Simulation summary

Formula, Symmetry, System, Method, Remark, Result
bare Ru(0001) surface, -, "reaction Ta(NMe2)5 → Ta(NMe2)4* + NMe2* (Ta(NMe2)5 = pentakis(dimethylamido)tantalum) at a full inhibitor layer of (dimethylamino)trimethylsilane (bound by SiMe3(NMe2) → SiC5H14N* + ½ H2; 1.9 per nm²), less one molecule per cell,, surface cell area 1.57 nm², p = 10 Pa", transition-state theory on optB88-vdW//r2SCAN+rVV10, not checked against measurements; an unconfirmed saddle; with estimated vibrations, "log10 of the surface reaction rate constant relative to the adsorbed state, k in s⁻¹, T = 250 °C -1.5"
Ta(HN(CH3)2)(NH2) adsorbed on N-terminated ε-TaN(10-11), -, -, rev-vdW-DF2, this method missed its lab check, formation energy w.r.t. Ta(s) + CH4(g) + NH3(g) + H2(g) -0.35 eV
MoF3* dissociation to MoF2* + F* over the hexagonal MoSi2(10-11) surface with Si termination, -, -, r2SCAN+rVV10//rev-vdW-DF2, this method puts whole depositions too far uphill; the surface itself rearranges; a bond is so stretched that an adsorbate may be little more than its pieces, "surface reaction energy ΔE, each adsorbate in its own cell -0.37 eV"
2H-aluminum nitride, -, "vacancy–vacancy complex (VN–VAl), charge +3, spin 3/2, about Cs symmetry, nucleus: N with 3 Al at 1.88 to 1.90 Å, with the most spin, mean of 3 alike", HSE06, a state with opposed spins is lower; the ground state is unsure, smallest-magnitude principal value of the ¹⁴N hyperfine tensor -3.94 MHz; intermediate-magnitude principal value of the ¹⁴N hyperfine tensor -4.04 MHz; ¹⁴N hyperfine A-tensor eigenvalue with the largest absolute value 33.8 MHz; core spin-polarisation contribution to the ¹⁴N Fermi contact term -12.5 MHz
the reaction MoCl* → Mo* + Cl* on Si-terminated Mo5Si3(110), -, -, harmonic transition-state theory on r2SCAN+rVV10//rev-vdW-DF2, the same calculation in rev-vdW-DF2 missed its lab check on barriers, log10 of the forward rate constant in s⁻¹ at 200 °C -3.7; log10 of the forward rate constant in s⁻¹ at 300 °C -1.0; log10 of the forward rate constant in s⁻¹ at 400 °C 1.0; base-10 logarithm of the per-site reverse rate constant in s⁻¹ at 300 °C and unit coverages 5.1
O vacancy holding two H in amorphous In-Ga-Zn oxide (In:Ga:Zn = 2:1:2), -, averaged over sites, r²SCAN, a learned potential made the glass; not checked against measurements, "reaction energy per H atom for vacancy filling by H2 gas (negative if favourable), vacancy charge 0 empty and 0 filled, EF at the conduction band minimum 0.12 eV; reaction energy per H atom for vacancy filling by H2 gas (negative if favourable), vacancy charge +2 empty and 0 filled, EF at the conduction band minimum 0.34 eV"
freestanding (110)-oriented tetragonal ZrO2 (P42/nmc) thin film with a thickness of 8 cation layers, -, "bare slab, Miller indices for a 3.6 × 3.6 × 5.2 Å cell", r2SCAN+rVV10, not checked against measurements; it may have no barrier to the lower form; only metastable, ⟨d_bond⟩ in cation layer 1 from the surface (both faces averaged) 2.077 Å; ⟨d_bond⟩ in cation layer 2 from the surface (both faces averaged) 2.152 Å; ⟨d_bond⟩ in cation layer 3 from the surface (both faces averaged) 2.166 Å; ⟨d_bond⟩ in cation layer 4 from the surface (both faces averaged) 2.157 Å
2H-molybdenum disulfide, P63/mmc, "zirconium-on-molybdenum substitution (ZrMo), using elemental reference phases for the atomic chemical potentials", rev-vdW-DF2 with HSE06 band edges, not checked against measurements, formation energy for EF in the middle of the band gap -1.10 eV; most stable charge state with the Fermi level at midgap -2 e
isolated system of one neutral zirconium atom and one neutral silver atom, -, "lowest-lying state found, measured from the free-atom dissociation limit", scalar-relativistic r2SCAN, not checked against measurements; r2SCAN's free Zr atom has a configuration that isn't the lowest in CCSD(T), pair interaction energy at an interatomic distance of 1.8 Å 5.397 eV; pair interaction energy at an interatomic distance of 2 Å 1.361 eV; pair interaction energy at an interatomic distance of 2.2 Å -0.521 eV; pair interaction energy at an interatomic distance of 2.4 Å -1.357 eV
bare Mo(110) surface, -, "reaction Ru(tmm)(CO)3 → Ru(tmm)(CO)2* + CO* (Ru(tmm)(CO)3 = tricarbonyl(trimethylenemethane)ruthenium) at a full inhibitor layer of acetylacetone (enol) (bound by Hacac → C5H7O2* + ½ H2; 3.3 per nm²), less one molecule per cell,, 1.54 nm² of surface per supercell", r2SCAN+rVV10, not checked against measurements; the top may be a constrained point on the way into the layer, "transition-state level, with the zero of energy at the separated reactants 0.00 eV; increase in TS energy caused by the inhibitor, relative to the uninhibited surface, each at its best site 5.35 eV"
reaction of the SiGe oxide model cluster GeF3-OSiH3 with HF and H3O⁺ in water that breaks the Ge–O bond, -, "3 extra explicit H2O, [preassociated etchant] = 1 M, associative mechanism", LC-ωPBE-D3(BJ)/SMD//B3LYP-D4, "this method missed its lab check; rough, as its top isn't a saddle", "Gibbs free energy barrier at 25 °C (largest rise from the reactants or any preceding minimum) 43.6 kJ/mol; log₁₀(k_TST/s⁻¹) per bond (25 °C, [preassociated etchant] = 1 M) 5.2"
"metal–ferroelectric–metal stack (P4mm PbTiO3 (001) film, RhAl (001) electrodes with Rh termination, short-circuited)", -, "16 cation planes thick, ending in TiO2 below and PbO above, CsCl-type RhAl strained to fit the film, abrupt single-domain model", r2SCAN+rVV10, not checked against measurements; the electrode is strained by up to 7.8%, energy difference between the two polarisation directions (upward minus downward) -0.74 J/m2